The Si self-interstitial (Si_i) in zincblende carborundum (net spin 1 μB at charge +1 and 0 μB at charge 0) was studied in HISS (remark: one charge is never the lowest (negative U); such values missed their lab check), where its reorganisation energy λ for q = +1, starting at the q = 0 equilibrium geometry equals 0.37 eV, its Huang–Rhys factor for lattice relaxation after the charge-state change 0 → +1, evaluated in charge state +1 equals 4.9, its ħω_eff, charge state q = +1, along the +1/0 configuration coordinate equals 67 meV, its reorganisation energy λ for q = 0, starting at the q = +1 equilibrium geometry equals 0.33 eV, its Huang–Rhys factor for lattice relaxation after the charge-state change +1 → 0, evaluated in charge state 0 equals 4.5 and its ħω_eff, charge state q = 0, along the +1/0 configuration coordinate equals 65 meV.
Ti incorporated on the Zr sublattice (TiZr) in m-zirconium oxide (net spin 1 μB at charge +1 and 0 μB at charge 0) was studied in HSE06 (remark: the same atoms are lower as another defect; from an extrapolated curve; such values missed their lab check), where its reorganisation energy λ for q = +1, starting at the q = 0 equilibrium geometry equals 1.14 eV and its Huang–Rhys factor for lattice relaxation after the charge-state change 0 → +1, evaluated in charge state +1 equals 28.
Re incorporated on the Al sublattice (ReAl) in w-aluminium nitride (net spin 2 μB at charge +2 and 1 μB at charge +1) was studied in HSE06 (remark: such values missed their lab check), where its reorganisation energy λ for q = +2, starting at the q = +1 equilibrium geometry equals 0.73 eV, its Huang–Rhys factor for lattice relaxation after the charge-state change +1 → +2, evaluated in charge state +2 equals 20, its ħω_eff, charge state q = +2, along the +2/+1 configuration coordinate equals 29 meV, its reorganisation energy λ for q = +1, starting at the q = +2 equilibrium geometry equals 0.74 eV, its Huang–Rhys factor for lattice relaxation after the charge-state change +2 → +1, evaluated in charge state +1 equals 20 and its ħω_eff, charge state q = +1, along the +2/+1 configuration coordinate equals 30 meV.
Within r2SCAN, Co on Ga's site in beta-Ga2O3 (C2/m) (on the Ga site with 6 O neighbours at a mean 2.00 Å, net spin 2 μB at charge 0 and 3 μB at charge -1, in a metastable form at charge 0) (remark: a lower electronic state was found; such values missed their lab check) is found to have a reorganisation energy λ for q = 0, starting at the q = -1 equilibrium geometry of 0.97 eV, a Huang–Rhys factor for lattice relaxation after the charge-state change -1 → 0, evaluated in charge state 0 of 18, a ħω_eff, charge state q = 0, along the 0/-1 configuration coordinate of 46 meV, a reorganisation energy λ for q = -1, starting at the q = 0 equilibrium geometry of 1.04 eV, a Huang–Rhys factor for lattice relaxation after the charge-state change 0 → -1, evaluated in charge state -1 of 21 and a ħω_eff, charge state q = -1, along the 0/-1 configuration coordinate of 43 meV.